First-principles data

In4Pt3 in R-3m, on the lattice of Rh3In4
functional: DFT (LDA)
calculated Eg: 0.00 eV